{"formula": "the reaction Al(N(CH3)2)(acac)* → Al(N(CH3)2)* + acac* on Al/Cu-terminated θ-CuAl2(101)", "case": "acac: acetylacetonate", "xc": "RPBE//rev-vdW-DF2", "remark": "this method puts whole depositions too far uphill", "Δ_rE for separately adsorbed species [eV]": 0.34}
{"formula": "Rh(CH2CHCH2)(CO)2(a) → Rh(CH2CHCH)(CO)2(a) + H(a) on the Rh(100) facet", "xc": "RPBE//rev-vdW-DF2", "remark": "this method puts whole depositions too far uphill", "Δ_rE for separately adsorbed species [eV]": -0.13}
{"formula": "Cl transfer from adsorbed SiClI to the Mo/Si-terminated tetragonal MoSi2(110) surface to give SiI* and Cl*", "xc": "RPBE//rev-vdW-DF2", "remark": "not checked against measurements", "Δ_rE for separately adsorbed species [eV]": -0.22}
{"formula": "the reaction HCOOH* → CHOH* + O* on Ir(211) precovered with 1.6 hfac per nm²", "case": "1.82 nm² cell, hfac: hexafluoroacetylacetonate", "xc": "rev-vdW-DF2", "remark": "not checked against measurements", "Δ_rE for separately adsorbed species [eV]": -0.11}